Simulation summary

When the reaction Ge2H6 → GeH2(GeH3)* + H* on Cl-covered Si0.5Ge0.5(100)-(2×1) in which both atoms of every dimer carry one Cl each (supercell area of 1.22 nm²) is calculated with rev-vdW-DF2//r2SCAN+rVV10 (remark: r2SCAN+rVV10 missed its lab check on barriers; a lower, reacted state exists; one random arrangement of the alloy), the ΔE‡ (from the adsorbed state) is 1.51 eV.
When a free-standing 0.74 nm thick (111) film of NiAl (Pm-3m) (9 atomic layers, both faces Al-terminated, with 7.1 N atoms/nm² adsorbed in an ordered layer on the top face) is calculated with DFT-r2SCAN (remark: this method missed its lab check on elements' work functions), the average work function of the top and bottom surfaces is 4.28 eV.
When a C atom (bonded to 2 H, O and C; one of 4 alike) of intact adsorbed Hf(OEt)4 on β-Si3N4(0001) (6.0 NH2/nm², 6.0 NH/nm²) (θ = 0.67 nm⁻²) is calculated with HSE06 ΔSCF on r2SCAN+rVV10 geometries (remark: its lab check passed, but had no case like this), the C 1s binding energy (referenced to the vacuum level of the adsorbate-free surface, calibrated to one measured line) is 290.42 eV.
We ran r2SCAN+rVV10 on one Cl2 molecule in amorphous organosilicate dielectric (SiCOH) averaging 0.33 methyl groups per silicon atom (simulated as Si30C10O55H30) (static geometry at the minimum-energy site of one simulation cell, centre 2.39 Å from the closest atom of the guest-free glass, closest contact Cl···H = 2.69 Å) (remark: the glass is a bond-switching model) and found that its net Bader charge on the molecule is 0.01 e, its molecular bond length is 1.989 angstrom, its displacement of the most displaced atom of the amorphous host is 0.41 angstrom and its energy cost of deforming the glass is 0.03 eV.
When Ti segregated at the Σ5 (310)[001] symmetric tilt grain boundary in fcc Cu (replacing copper 1.1 Å from the grain-boundary plane, one solute atom for every 0.81 nm²) is calculated with DFT-r2SCAN (remark: this method missed its lab check), the impurity segregation energy with respect to the substitutional position in bulk Cu (negative = attractive) is 0.14 eV.
We ran PBE0-D3(BJ) on the gas-phase reaction TeH(tBu) → TeH2 + Me2C=CH2 and found that its modulus of the imaginary harmonic frequency of the transition structure is 194 1/cm, its C-H distance of the breaking bond at the TS is 1.147 angstrom, its Te-C distance of the breaking bond at the TS is 3.546 angstrom and its RTS(Te-H) for bond formation is 2.329 angstrom.
When the reaction N-H* + ZrCp(NMe2)3 → N-Zr(C5H5)(NMe2)2* + HNMe2 (first ligand exchange) on AlN(10-10), with one NH2 on each top Al and one H on each top N (0.93 nm² cell) is calculated with ωB97M-V//r2SCAN+rVV10 (remark: r2SCAN+rVV10 missed its lab check on barriers), the transition-state energy relative to the adsorbed state is 0.99 eV, the ETS − E(separated reactants) is -0.04 eV and the Eb,rev referenced to the adsorbed products is 0.35 eV.
When the gas-phase insertion reaction of SiH2 with NbBr5 giving Nb(SiH2Br)Br4 is calculated with ωB97X-D3(BJ) (remark: the bond is only partly broken in the product), the net atomic charge of Nb in the product from Hirshfeld population analysis is 0.49 e and the net atomic charge of Si in the product from Hirshfeld population analysis is 0.16 e.
We ran DD-PBE0 on HSE06 geometries on substitutional Re (Re_Si) in diamond cubic silicon (charge +1, spin 1, about Td symmetry, nucleus: Si with 4 Si at 2.35 to 2.37 Å, 3.88 Å from the atom with the most spin, mean of 12 alike) and found that its site spin magnetisation (Voronoi-cell integration) is 0.026 electrons.
When polar orthorhombic (space group No. 29) HfO2 co-substituted with La (6.25% of cation sites) and Y (6.25% of cation sites) plus compensating O-site vacancies (3.12% of O sites) (zero pressure, one Hf28La2Y2O62 SQS) is calculated with HSE06 on r2SCAN+rVV10 geometries (remark: not checked against measurements), the computed VBM–CBM gap (counting any defect levels) is 5.42 eV.
When F on O's site next to N on O's site in bixbyite In2O3 (Ia-3) (charge 0, C1 symmetry, atom: the defect's F, with 4 In and 2 O as neighbours) is calculated with DFT-r2SCAN, the highest local vibrational mode (LVM) frequency with only this atom allowed to move is 373 1/cm, the Einstein wavenumber along the intermediate principal axis (all other atoms fixed) is 265 1/cm and the Einstein wavenumber along the softest principal axis (all other atoms fixed) is 229 1/cm.
When the gas-phase dissociation AuMe3(PMe3)⁺ → AuMe3⁺ + PMe3 is calculated with ωB97M-V//ωB97X-D3(BJ) (remark: not checked against measurements), the fragmentation energy at 0 K is 2.50 eV.
When an Y_Hf–V_O pair at the 180° domain wall lying in the (100) plane of the polar o-phase (Pca2₁) of HfO2 (tetragonal mode unflipped at the wall, zero polar-layer shift, total defect charge +1, sites (0.5, 0, 0.5) and (0.25, -0.25, 0.25) of the nonpolar prototype cell, 3-fold O site, areal pair density 1/(51 Å²)) is calculated with HSE06 on r2SCAN+rVV10 geometries (remark: not checked against measurements; the wall slides freely from some places; the fixed cell favours places midway through a step; uncorrected for its images' field, which can attract the wall), the domain-wall binding energy of the defect (positive = bound) is 0.443 eV.
We ran rev-vdW-DF2 on an ordered monolayer of the thiol C8H18S (R-SH → RS* + ½ H2, R = octyl) on adsorbate-free Ag(111) surface (surface density 4.63 molecules per nm², 1 in each cell) (remark: without the metal adatoms that real thiolates bind) and found that its tail gauche bond count is 0 per cell, its average number of molecule–surface bonds is 2 per molecule and its average length of the bonds between the molecule's sulfur and surface silver is 2.52 angstrom.
When an H atom (neighbours Zn at 1.59 Å (which has 3 O), In at 1.93 Å (5 O); nearest O at 2.67 and 2.70 Å) at interstitial H (charge -1; as H on metal; nearest metals Zn at 1.6 Å, In at 1.9 Å, Zn at 2.6 Å, Ga at 3.0 Å and In at 3.3 Å) in a-InGaZnO4 is calculated with LAK on r2SCAN geometries (remark: such values missed their lab check, which had only other elements; a learned potential made the glass; usually not the lowest form at this charge), the ²H quadrupole coupling constant C_Q is 0.079 MHz and the asymmetry parameter of the nuclear quadrupole interaction is 0.17.
We ran HSE06 ΔSCF on r2SCAN geometries on a Ga atom (with a share of the trapped electrons; neighbours O at 1.89, 1.91 and 2.02 Å; nearest metal Ga at 2.43 Å; 3.52 Å from the defect) at interstitial H (charge -1; as a hydroxyl; nearest metals Ga at 2.5 Å, In at 2.6 Å, Ga at 2.7 Å, Ga at 3.0 Å and Ga at 3.1 Å) in amorphous In-Ga mixed oxide with a molar In-to-Ga ratio of 1:5 (remark: not checked against measurements; a learned potential made the glass; metals trap two of the electrons, and in HSE06 such forms are almost never as stable as charge +1; without the cell's charged background, about 0.2 eV higher per unit of positive charge) and found that its XPS chemical shift ΔEb of the Ga 2p level relative to its mean in the defect-free film is -0.73 eV.
When the reaction TaCl5 → TaCl4* + Cl* (dissociative adsorption) on clean (0001) surface of Ru (surface supercell of 1.01 nm²) is calculated with r2SCAN+rVV10 (remark: this method missed its lab check on barriers), the transition-state energy relative to the adsorbed state is 0.09 eV, the ETS − E(separated reactants) is -4.00 eV, the energy barrier of the reverse step is 0.01 eV and the overall kinetic barrier (largest cumulative energy climb between any state and a later one) is 0.09 eV.
We ran rev-vdW-DF2 on the reaction Ir(cod)* → Ir* + cod* on Ir(211) (cod: 1,5-cyclooctadiene) (remark: this method missed its lab check; only an estimate, as no saddle converged) and found that its activation energy from the adsorbed reactant is 1.33 eV.
When dissociative electron capture by gaseous CHFBrI to give CHFI⁻ and atomic bromine is calculated with PBE0-D3(BJ)//ωB97X-D3(BJ) (remark: not checked against measurements), the reaction threshold energy from thermochemistry at 0 K is 1.31 eV.
We ran r2SCAN on HSE06 geometries on a substitutional P impurity at the Si site neighboring interstitial O (P_Si–O_i) in 4H-silicon carbide (4H polytype, charge 0, spin 1/2, on the hexagonal site of Si, about Cs symmetry, nucleus: P with 1 O at 1.59 Å and 3 C at 1.81 to 1.83 Å, part of the defect and with the most spin) (remark: this charge is never the stable one; the isotropic part lacks core polarization) and found that its isotropic ³¹P hyperfine coupling constant is 495 MHz and its anisotropic part of the ³¹P hyperfine tensor, (A∥ − a_iso)/2 is 92.2 MHz.
We ran r2SCAN+rVV10 on HfCl4 on the 0.5 ML threefold-O (2×1) precovered Mo(110) surface (not dissociated, surface concentration 0.89E14 cm-2) (remark: not checked against measurements; at best metastable, as a reacted form is lower in r2SCAN+rVV10) and found that its adsorption energy, negative when adsorption is favourable is -2.45 eV.
We ran r2SCAN+rVV10 on polar orthorhombic (space group No. 29) ZrO2 with Y on 6.25% of cation sites, compensating V_O on 1.56% and uncompensated V_O on 1.56% of O sites (stress-free cell, one SQS of composition Zr30Y2O62, uniform +P to -P reversal, polar ↔ spacer layers) and found that its mean anion–cation relative displacement is 0.540 angstrom and its path-averaged dynamical charge of the anion is -2.10 e.
When an In atom (bonded to 6 O; 3.92 Å from the defect) at interstitial H (charge +1; as a hydroxyl; nearest metals Zn at 2.4 Å, In at 2.7 Å, In at 2.7 Å, Zn at 2.8 Å and In at 2.9 Å) in amorphous In-Zn mixed oxide with a molar In-to-Zn ratio of 2:1 is calculated with DFT-r2SCAN (remark: such values missed their lab check, which had only other elements; a learned potential made the glass; includes a lasting rearrangement of the glass), the indium-115 quadrupolar coupling C_Q is -130 MHz and the asymmetry parameter of the nuclear quadrupole interaction is 0.58.
We ran scalar-relativistic ωB97M-V on an isolated pair of neutral N and Se atoms (lowest electronic state found, relative to the separate atoms) (remark: not checked against measurements) and found that its interatomic potential at 0.125 Å is 11205.2 eV, its interatomic potential at 0.15 Å is 8063.1 eV, its interatomic potential at 0.2 Å is 4612.3 eV, its interatomic potential at 0.25 Å is 2938.6 eV, its interatomic potential at 0.3 Å is 2001.1 eV and its interatomic potential at 0.35 Å is 1368.8 eV.
We ran r2SCAN+rVV10//rev-vdW-DF2 on the step in which adsorbed Al(C2H5)2 and adsorbed RhF6 react to give adsorbed Al(C2H5)2F and adsorbed RhF5 on Al/Rh-terminated RhAl(110) (remark: the same calculation in rev-vdW-DF2 missed its lab check; only an estimate, as no saddle converged; the top lies below the separated reactants or products) and found that its ΔE‡ from the separately adsorbed reactants is -1.04 eV.
When a freestanding [100]-oriented nanowire, 0.47 nm in diameter, of gold (Au) (Fm-3m, No. 225) (4 atoms per unit cell) is calculated with PBEsol on rescaled r2SCAN geometries (remark: this method missed its lab check on elements' work functions), the workfunction ϕ is 5.26 eV.
When the reaction As4(g) → As4* (adsorption of a growth species) on clean InP(001)-2×4 with mixed dimers (2.77 nm² cell) is calculated with r2SCAN+rVV10 (remark: not checked against measurements), the adsorbate binding energy Eb (negative if bound) is -0.92 eV.
When the reaction Ti(N(CH3)2)2(NH)Cl2* → Ti(N(CH3)2)2(NH)Cl* + Cl* on N/Ti-terminated TiN(100) is calculated with harmonic transition-state theory on rev-vdW-DF2 (remark: this method missed its lab check on barriers), the log10 of the rate constant of the forward reaction in s⁻¹ at 200 °C is 7.0, the log10 of the rate constant of the forward reaction in s⁻¹ at 300 °C is 8.1, the log10 of the rate constant of the forward reaction in s⁻¹ at 400 °C is 8.8 and the log10(k_rev/s⁻¹) at 300 °C, per site at unit coverages is 6.0.
We ran scalar-relativistic r2SCAN on an isolated pair of neutral Ag and La atoms (lowest electronic state found, spin-unrestricted) and found that its Nα − Nβ at R = 0.9 Å is 2, its Nα − Nβ at R = 1 Å is 2, its Nα − Nβ at R = 1.1 Å is 2, its Nα − Nβ at R = 1.2 Å is 2, its Nα − Nβ at R = 1.3 Å is 2 and its Nα − Nβ at R = 1.4 Å is 2.
We ran r2SCAN+rVV10 on the reaction HCl(g) → HCl(surface, split or whole) on hydroxyl-covered β-Ga2O3(010) (terminal OH: 5.8/nm², bridging OH: 5.8/nm²) after an uptake of 5.8 HCl/nm² (cell area 1.37 nm²) (remark: not checked against measurements; a rebuilt layer, which a real surface needn't reach) and found that its coverage-averaged reaction energy, 0 → this coverage is -1.24 eV and its coverage-averaged reaction energy, 4.4 nm⁻² → this coverage is -1.09 eV.
When the gas-phase reaction GaCl3(CO) → GaCl3 + CO is calculated with a collision-limit estimate on r2SCAN-D4//PBE0-D3(BJ) (remark: not checked against measurements), the log10 of an upper bound on the high-pressure rate constant in s⁻¹ at 200 °C is 13.0.
When gaseous MoF2 (name: molybdenum difluoride) is calculated with binary-encounter-Bethe (BEB) theory on Hartree-Fock orbitals with an ωB97M-V threshold (remark: not checked against measurements; Hartree-Fock's electronic state may differ from DFT's), the total ionization cross section at an incident electron energy of 70 eV is 6.14 Å², the total ionization cross section at an incident electron energy of 100 eV is 6.38 Å², the total ionization cross section at an incident electron energy of 200 eV is 5.64 Å², the total ionization cross section at an incident electron energy of 500 eV is 3.63 Å² and the total ionization cross section at an incident electron energy of 1000 eV is 2.29 Å².